When BaSrBe4P4 (P4/mmm) is calculated with r2SCAN, the atomic volume is 17.5 Å3/atom.